Simulation summary

the aqueous cleavage of the Si-H bond of SiH(SiH3)2-H (a cluster model of silicon) by HO2⁻ (keeping its O-O bond), 3 further explicit waters, etchant at 1 mol/L, associative path by r2SCAN-D4/SMD//B3LYP-D4 (remark: this method missed its lab check; the change with temperature is unreliable) -> log10 of the Eyring rate per bond in s⁻¹ (80 °C, 1 mol/L of etchant) 3.2
the reaction cyclo[CH2CH2CH2CH2CH]* → cyclo[CH2CH2CH2CHCH]* + H* on Al-terminated Al3Ta(110) by harmonic transition-state theory on r2SCAN+rVV10//rev-vdW-DF2 (remark: the same calculation in rev-vdW-DF2 missed its lab check on barriers) -> log10 of the forward rate constant in s⁻¹ (200 °C) 2.5, log10 of the forward rate constant in s⁻¹ (300 °C) 4.4, log10 of the forward rate constant in s⁻¹ (400 °C) 5.7, log10 of the backward rate constant in s⁻¹ (300 °C, per site at unit coverages) 10.7
TaF5 adsorbed on clean Si(100)-(2×2), primitive cell, buckled dimers, coverage 0.85 per nm², intact by rev-vdW-DF2//r2SCAN+rVV10 (remark: the same calculation in r2SCAN+rVV10 missed its lab check; partly dissociated, with a bond stretched by over 18%; counts from the monomer, though the vapour can be largely dimers) -> adsorption energy (negative if bound) -1.51 eV
Si dangling bond (backed by two Ge and one O) with added O near the interface of HfO2/SiO2 on Si0.75Ge0.25(001) strained to Si, 0.4 Å into the Si0.75Ge0.25 from interface 4, the lower (001) face of Si0.75Ge0.25 against SiO2 by HSE06 (remark: one site in one model; the site was built around H, so may be tight; a lower structure may be missing; the passivant also bonds to other atoms; includes a wider rearrangement of the stack; not checked against measurements) -> binding energy (positive if bound) relative to a free O atom (charge -1 before and after) 6.73 eV, binding energy (positive if bound) relative to a free O atom (Fermi level at the VBM of Si0.75Ge0.25) 6.03 eV, binding energy (positive if bound) relative to a free O atom (Fermi level at mid-gap of Si0.75Ge0.25) 6.49 eV, binding energy (positive if bound) relative to a free O atom (Fermi level at the CBM of Si0.75Ge0.25) 6.73 eV
IGZO [#10], point defect Se_O, with its cations ordered, on the O site with 1 Ga + 3 In neighbours at a mean 2.15 Å, net spin 1 μB at charge +3 and 0 μB at charge +2, in a metastable form at charge +2 by r2SCAN (remark: it has rearranged away from the named sites; one charge is never the lowest (negative U); an unsure charge correction; one charge would lose its carrier to a band; such energies were too low in their lab check) -> vertical emission energy if radiative (electron capture at charge +3) 0.64 eV, vertical photoionization energy (hole release from charge +3) 1.16 eV
bare copper(111), reaction [C2H4S]H* + RuO4 → [C2H4S]ORuO2(OH)* at a full inhibitor layer of ethanethiol (bound by EtSH → C2H5S* + ½ H2; 6.1 per nm²), 1.48 nm² cell, gas at 10 Pa by transition-state theory on rev-vdW-DF2//r2SCAN+rVV10 (remark: not checked against measurements; a product has no bond to the surface, and might desorb; each molecule is taken to wait as the bound ion; other bonds change too; the adsorbed precursor is ionized, so this holds only at about one per cell; with estimated vibrations) -> log10 of the net rate per site in s⁻¹, ignoring competing reactions (150 °C) -3.8, log10 of the net rate per site in s⁻¹, ignoring competing reactions (250 °C) -3.1, log10 of the net rate per site in s⁻¹, ignoring competing reactions (350 °C) -3.1
the gas-phase dissociative ionization e⁻ + HO2 → O2⁺ + H + 2 e⁻, parent molecule: hydroperoxyl radical by ωB97M-V//ωB97X-D3(BJ) (remark: not checked against measurements) -> thermochemical threshold energy at 0 K 14.29 eV
aqueous [Cu(C2F3O2)(H2O)3], distorted tetrahedral, singlet, ligand bound by 1 carboxyl O; ligand, in any protonation state: trifluoroacetate by B3LYP-D4/C-PCM with no outer waters -> bond length from Cu to the ligand's carboxyl O 2.011 Å, shortest bond length from Cu to water 2.083 Å, longest bond length from Cu to water 2.307 Å
amorphous 1:3:2 indium-gallium-zinc oxide, In atom (with a share of the trapped electrons; neighbours O at 2.08, 2.15, 2.24 and 2.64 Å; nearest metal Ga at 2.57 Å; 3.81 Å from the defect) at interstitial H (charge -1; as a hydroxyl; nearest metals Zn at 2.4 Å, Zn at 2.5 Å, Zn at 2.8 Å, In at 2.9 Å and Ga at 2.9 Å) by r2SCAN (remark: such values missed their lab check, which had only other elements; a learned potential made the glass; metals trap two of the electrons, and in HSE06 such forms are almost never as stable as charge +1) -> quadrupole coupling C_Q of ¹¹⁵In -465 MHz, field-gradient asymmetry η 0.32
W(CO)6 on clean W(110), coverage 0.88 per nm², reacted: split into WC5O5 (on W) and CO (on W), 1 W-C bond opened by vdW-DF2 (remark: the same calculation in r2SCAN+rVV10 missed its lab check; other products may be lower) -> reactive adsorption energy from the gas (negative if exothermic) -2.89 eV
gas-phase electron-impact dissociative ionization Mn(allyl) + e⁻ → Mn⁺ + allyl + 2e⁻ by B2GP-PLYP-D3(BJ)//ωB97X-D3(BJ) (remark: not checked against measurements) -> thermochemical threshold energy at 0 K 8.32 eV
amorphous 1:1:2 indium-gallium-zinc oxide, In atom (bonded to 6 O at 2.10 to 2.30 Å), defect-free, quenched sample 1 by HSE06 on r2SCAN geometries (remark: such values missed their lab check, which had only other elements; a learned potential made the glass) -> quadrupole coupling C_Q of ¹¹⁵In 182 MHz
4H-SiC [P63mc], F on C's site next to a vacancy of Si, on the hexagonal site of C and the quasi-cubic site of Si, net spin 1 μB at charge 0 and 0 μB at charge -1 by HISS -> mass-weighted displacement ΔQ between the charge states (0/-1) 0.81 amu^½ Å, largest displacement of an atom between the charge states (0/-1) 0.08 Å
reaction RuCp2* + H* → Ru(Cp)* + CpH* on Ru(0001) precovered with 10.1 H per nm², 1.59 nm² cell by harmonic transition-state theory on optB88-vdW//rev-vdW-DF2 (remark: the same calculation in rev-vdW-DF2 missed its lab check on clean surfaces' barriers; the search may have missed a lower arrangement of the layer; the path may rise further; only an estimate, as no saddle converged; may be too fast, as any rise to the separated fragments isn't counted) -> log10 of the forward rate constant in s⁻¹ (200 °C, per site at unit coverages) -3.8, log10 of the forward rate constant in s⁻¹ (300 °C, per site at unit coverages) -0.8, log10 of the forward rate constant in s⁻¹ (400 °C, per site at unit coverages) 1.3
the aqueous equilibrium [Sn(OH)4(H2O)2] + NH2OH ⇌ [Sn(NH2OH)(OH)4(H2O)] + H2O, ligand, in any protonation state: hydroxylamine by ωB97M-V/SMD//B3LYP-D4 with 12 explicit outer waters (remark: not checked against measurements, and ωB97M-V/SMD's mean absolute error on binding constants is 1.8 log units) -> log10 of the equilibrium constant at 25 °C 0.9, standard Gibbs energy of reaction at 25 °C -5.0 kJ/mol
rutile TiO2 with 1 Mg for Ti and 1 O vacancy in 16 formula units, lowest arrangement found, stress-free, space group Cm by r2SCAN+rVV10 (remark: not checked against measurements) -> share of O in the valence band edge 0.98, share of Ti in the conduction band edge 0.95, share of O in the conduction band edge 0.05
fluorinated monoclinic HfO2(-111), with 18.3 F per nm², C atom (bonded to 2 H, O and C) of intact adsorbed EtOH, coverage 0.76 per nm² by r2SCAN on r2SCAN+rVV10 geometries (remark: the surface is metastable, as it has a lower form; a bond of the surface opens) -> Bader charge of C (ground state) 0.38 e, Bader charge of C (with the core hole, counting its charge) -0.60 e, adsorbate's gain of Bader electrons with the core hole (which overstates the charge transfer) 0.12
PtAg3 [#221] by RPBE (remark: not checked against measurements) -> ballistic conductance per area (across the (001) plane) 0.660 ×10¹⁵ S/m², ballistic conductance per area (across the (110) plane) 0.692 ×10¹⁵ S/m², ballistic conductance per area (across the (111) plane) 0.680 ×10¹⁵ S/m², ballistic conductance per area (mean over all planes) 0.671 ×10¹⁵ S/m²
surface of dried amorphous SiO2, with exposed Si atoms under strain and 1.4 free OH per square nanometre, Cl atom (bonded to Si of the surface) of reacted Si2Cl6 (split into Cl5Si2 (on O) and Cl (on Si)), coverage 0.69 per nm² by HSE06 ΔSCF on r2SCAN+rVV10 geometries (remark: its lab check passed, but had no case like this; one small patch, and a learned potential made the glass; the surface is metastable, as it has a lower form; other products may be lower) -> core-level Cl 2p3/2 binding energy (from the vacuum level of the adsorbate-free surface, calibrated to one measured line) 205.93 eV
the reaction C2H5* → C2H4* + H* on Mo(321) by optB88-vdW//rev-vdW-DF2 (remark: the same calculation in rev-vdW-DF2 missed its lab check) -> activation barrier from the adsorbed reactant 0.22 eV
α-AlF3(01-12) + 1 AlF3, ligand transfer F* + BCl3 → Cl* + BFCl2, which hands Cl to the added Al atom (originally bonded to 5 F), 1.92 nm² cell by r2SCAN+rVV10 -> length of the new Cl-Al bond in the product 2.06 Å
amorphous Ga2O3 (a-Ga2O3), O atom (bonded to 3 Ga at 1.86 to 1.95 Å) (the highest in coupling of 3 such), defect-free, quenched sample 1 by LAK on r2SCAN geometries (remark: such values missed their lab check; a learned potential made the glass) -> quadrupole coupling C_Q of ¹⁷O 5.91 MHz
SiHN(C(CH3)(NCH3))(CH3) at the Co/Si-terminated CoSi(100) surface by r2SCAN+rVV10//rev-vdW-DF2 (remark: the same calculation in rev-vdW-DF2 missed its lab check; the slab's lower magnetic state isn't used) -> formation energy (against CH4(g), NH3(g), SiH4(g) and H2(g)) 2.48 eV
CCC adsorbed on Si-terminated MnP-type RhSi(011) (axes b < a < c) by rev-vdW-DF2 -> net Bader charge on the adsorbate -1.83 e, work function change on adsorption (one adsorbate per 1.58 nm²) 0.14 eV, highest harmonic wavenumber of the adsorbate 1676 cm-1
amorphous TiO2 with 4.1 OH per 100 Å² of surface, tricarbonyl(trimethylenemethane)ruthenium adsorbed on a full inhibitor layer of bis(dimethylamino)dimethylsilane (bound by SiMe2(NMe2)2 + H* → SiC4H12N* + C2H7N; 2.0 per nm²), 1.46 nm² cell, gas at 10 Pa by transition-state theory on HSE06-D3(BJ)//r2SCAN+rVV10 (remark: not checked against measurements; one patch of a glass that a learned potential made; with estimated vibrations) -> log10 of the equilibrium fractional coverage by the intact molecule, ignoring reactions (250 °C) -8.0
gaseous NbH3⁺, doublet, cation of: niobium trihydride by ωB97X-D3(BJ) -> harmonic wavenumber (mode 1 of 6 in ascending order) 442 cm-1, harmonic wavenumber (mode 2 of 6 in ascending order) 496 cm-1, harmonic wavenumber (mode 3 of 6 in ascending order) 682 cm-1, harmonic wavenumber (mode 4 of 6 in ascending order) 1941 cm-1, harmonic wavenumber (mode 5 of 6 in ascending order) 1972 cm-1, harmonic wavenumber (mode 6 of 6 in ascending order) 2015 cm-1
indium gallium oxide (amorphous, 1 In per 2 Ga), O atom (bonded to 2 In and 2 Ga; 3.99 Å from the defect) at interstitial H (charge +1; as a hydroxyl; nearest metals Ga at 2.5 Å, In at 2.6 Å, In at 2.6 Å, In at 2.9 Å and In at 2.9 Å) by HSE06 on r2SCAN geometries (remark: such values missed their lab check; a learned potential made the glass; includes a lasting rearrangement of the glass) -> quadrupole coupling C_Q of ¹⁷O 2.91 MHz
a 3-layer stack of MoSe2 in AbA CaC AbA stacking, sites lettered from the bottom, anions in capitals, doped by two symmetric gates, carriers at 300 K, atoms held fixed by rev-vdW-DF2 (remark: not checked against measurements) -> share of the carriers on layer 1 from the bottom with 0.3×10¹³ holes per cm² 0.22, share of the carriers on layer 2 from the bottom with 0.3×10¹³ holes per cm² 0.56, share of the carriers on layer 3 from the bottom with 0.3×10¹³ holes per cm² 0.22, share of the carriers on layer 1 from the bottom with 0.3×10¹³ electrons per cm² 0.23, share of the carriers on layer 2 from the bottom with 0.3×10¹³ electrons per cm² 0.54, share of the carriers on layer 3 from the bottom with 0.3×10¹³ electrons per cm² 0.23
the gas-phase dissociation Zr(iPr)Cl3 → ZrCl3 + iPr by B2GP-PLYP-D3(BJ)//ωB97X-D3(BJ) (remark: not checked against measurements) -> bond dissociation energy at 0 K 2.75 eV
non-crystalline LaAlO3, reaction La-O + H2O → La-OH + H-O of one molecule with one La-O bond, at one 2.5 Å bond picked as typical, with the attacked La bonded to 8 O, and the leaving O to 1 Al and 3 La at angles of 92°, 98° and 104° to the bond by r2SCAN+rVV10 (remark: this method missed its lab check on reaction energies; a learned potential made the glass; other bonds change too; the search is unsure in glasses with a metal; the attacked bond doesn't fully break) -> free energy of reaction (each gas at 1 bar, 25 °C) 0.20 eV, free energy of reaction (each gas at 1 bar, 400 °C) 0.82 eV, free energy of reaction (each gas at 1 bar, 900 °C) 1.60 eV
gas-phase reaction NbO(OtBu)3 → NbO(OH)(OtBu)2 + Me2C=CH2 by ωB97M(2)//PBE0-D3(BJ) (remark: not checked against measurements) -> activation enthalpy at 298 K (one step) 222.0 kJ/mol
H at an interstitial site in amorphous In-Ga-Zn oxide (In:Ga:Zn = 2:3:1 at. ratio) by DD-PBE0 (remark: a learned potential made the glass; not checked against measurements; only 13 of 32 sites gave a value; in r2SCAN it would probably ionise first at some sites; a larger cell would probably lower r2SCAN's barrier at some sites) -> standard deviation over sites of the lowest single-hop barrier (charge -1, from H on metal to a hydroxyl) 0.38 eV